Calculated properties

HSE06 hybrid DFT run on Sc3Au3Sb4 [I-43d, No. 220] finished: calculated bandgap = 0.8 eV
r2SCAN+rVV10 run on Ag2AsCl5 [P1] finished: calculated bandgap = 2.1 eV
r2SCAN meta-GGA run on Pr2Ni2Cd [P4/mbm, No. 127] (remark: 4f levels left out) finished: calculated bandgap = 0.0 eV
HSE06 hybrid DFT run on SrZnSi [P6_3/mmc, No. 194] finished: calculated bandgap = 0.0 eV